First-principles data

shorted capacitor of polar (Pca21) ZrO2 (001) on Ti-ended TiN(111) and under Mo(110), 8 cation planes thick, rock-salt TiN and bcc Mo strained to fit the film, abrupt single-domain model, polarization counted from cubic fluorite, polarized toward the top interface, at the interface that the polarization points toward by r2SCAN+rVV10 (remark: not checked against measurements) -> density of atomic contacts across the interface between film-side O and electrode-side Mo 11.3 per nm², d_min(O_film–Mo_electrode) 2.12 Å, mean interfacial bond length between film O and electrode Mo 2.18 Å, density of atomic contacts across the interface between film-side Zr and electrode-side Mo 27.5 per nm², d_min(Zr_film–Mo_electrode) 2.79 Å, mean interfacial bond length between film Zr and electrode Mo 3.22 Å